DFT results

Formula, Symmetry, Case, Functional, Remark, Surface energy [J/m2]
ditantalum silicide, "I4/mcm, #140", "(101) face, film 3.9 angstroms in thickness", DFT (PBEsol), doubtful: it includes the strain energy of another functional's geometry, 2.84
Ag2Au, "P-3m1, #164", "(10-11) face, film 12.0 angstroms in thickness", DFT (PBE), -, 0.71
MgCuAl2, Cmcm, "(001) surface, 3.5 Å film", DFT (PBEsol), -, 1.61
HfPtBi, I4mm, "(110) surface, 7.2 Å film", r2SCAN meta-GGA, doubtful: it includes the strain energy of another functional's geometry, 1.05